| compound | symmetry | case | method | result |
|---|---|---|---|---|
| orthorhombic Ag2BaPd | Cmcm, orthorhombic | ε_biax = +1.6% in the (100) plane | SG4 | near-Fermi-level density of states (DOS, window half-width ≈ 0.2 eV) 0.376 states/eV per atom; ΔE vs. the undeformed cell 1.816 meV atom⁻¹; average in-plane stress (σxx + σyy)/2 (tensile > 0) 0.898 GPa |
| cubic CoRhTiTl | F-43m, cubic | - | DFT (r2SCAN) | E_f -0.22 eV atom⁻¹ |